First-principles data

Formula & Space group & System & Theory & Remark & γ$_{surf}$ [J m⁻²] \\
\hline
Ga2 Pt1 Zr1 & Pnma & (001) facet, 14.8 Å thick & HSE06 & doubtful: it includes the strain energy of another functional's geometry & 2.01 \\
BaMg2Au & R3m & (11-20) surface, 4.8 Å film & AM05 & doubtful: it includes the strain energy of another functional's geometry & 0.73 \\
As2 Ba1 Mn1 O8 & C2/m & (100) facet, 12.1 Å thick & SevenNet-0 (machine-learned potential) & not the ground state & 1.24 \\
B1 Cu1 S1 Se1 & Cc & (010) facet, 10.8 Å thick & r2SCAN+SOC & doubtful: it includes the strain energy of another functional's geometry & 0.36 \\
Fe1 Ga1 Pt2 & I4/mmm & (100) facet, 7.8 Å thick & HSE06 & doubtful: it includes the strain energy of another functional's geometry & 1.78 \\
Ti6TaIn5 & Cmmm & (010) surface, 6.6 Å film & r2SCAN+D3(BJ) & - & 1.69 \\
Mo1 Ta2 W9 & P$\bar{3}$m1 & (10$\bar{1}$0) facet, 11.6 Å thick & r2SCAN+D3(BJ)-ATM & - & 3.96 \\
Pd2AuSn4 & R-3m & (0001) surface, 9.2 Å film & MS-PBEl & doubtful: it includes the strain energy of another functional's geometry & 0.87 \\
FePd2Cu & P4/mmm & (110) surface, 3.8 Å film & EAM (force field) & - & 1.70 \\
Nb1 Ti1 & P4/mmm & (110) facet, 7.2 Å thick & PET-OMAD-S (machine-learned potential) & - & 1.82 \\
VCr & Imma & (110) surface, 3.5 Å film & r²SCAN & doubtful & 3.24 \\
Ni2 Pt1 & C2/m & (100) facet, 11.6 Å thick & N12 & doubtful: it includes the strain energy of another functional's geometry & 2.34 \\
Fe8Al3 & R-3m & (10-11) surface, 10.3 Å film & SevenNet-l3i5 (machine-learned potential) & - & 2.00 \\
F6 Ga1 Y1 & Fm$\bar{3}$m & (001) facet, 16.2 Å thick & BLYP & doubtful: it includes the strain energy of another functional's geometry & 0.59 \\
Au2 Sr1 Y1 Zn2 & P$\bar{3}$m1 & (11$\bar{2}$0) facet, 9.1 Å thick & PBEsol & - & 1.10 \\
Ta4FePt & P4/mcc & (101) surface, 5.9 Å film & PBEsol & - & 2.89 \\
Ca2 S4 Sn1 & Pbam & (100) facet, 17.6 Å thick & HSE06 & - & 0.86 \\
Ga1 S8 Ti2 V2 & Imm2 & (110) facet, 14.5 Å thick & r²SCAN & - & 0.37 \\
Bi2 In1 Ti5 & I4/mcm & (100) facet, 10.6 Å thick & LDA & doubtful: it includes the strain energy of another functional's geometry & 1.59 \\
Hg5 Mn2 & P4/mbm & (100) facet, 14.6 Å thick & HSEsol & doubtful: it includes the strain energy of another functional's geometry & 0.66 \\
In3 Sn1 & I4/mmm & (100) facet, 4.7 Å thick & HISS & doubtful: it includes the strain energy of another functional's geometry & 0.48 \\
Ga2 La1 Pd2 Sc1 & P$\bar{3}$m1 & (10$\bar{1}$0) facet, 3.8 Å thick & vdW-DF & doubtful: it includes the strain energy of another functional's geometry & 1.24 \\
Fe3AlGe & R-3m & (10-11) surface, 4.2 Å film & MACE-MPA-0 (machine-learned potential) & - & 1.61 \\
Mo3 Ti1 & Cmmm & (010) facet, 4.5 Å thick & WC & doubtful: it includes the strain energy of another functional's geometry & 2.76 \\
Br6 K2 V1 & C2/m & (001) facet, 17.8 Å thick & PET-OMat-S (machine-learned potential) & - & 0.04 \\
As1 Na2 Tl1 & P2$_1$/m & (010) facet, 11.3 Å thick & optB86b-vdW & doubtful: it includes the strain energy of another functional's geometry & 0.47 \\
ZrS2 & P21/m & (100) surface, 9.6 Å film & HSE06 & - & 0.17 \\
Nb1 Ru6 Ti5 & Immm & (001) facet, 19.5 Å thick & HSE06 & doubtful: it includes the strain energy of another functional's geometry & 2.81 \\
Al2 Co1 Cu1 & Fm$\bar{3}$m & (110) facet, 8.2 Å thick & HSE06 & doubtful: it includes the strain energy of another functional's geometry & 1.54 \\
MnSe & P63mc & (10-10) surface, 14.3 Å film & r²SCAN & not the ground state & 0.45 \\
Nb2 Te1 & C2/m & (110) facet, 10.2 Å thick & HISS & doubtful: it includes the strain energy of another functional's geometry & 1.39 \\
aluminum monoxycarbide & I$\bar{4}$2d & (110) facet, 4.7 Å thick & PBEsol & - & 2.08 \\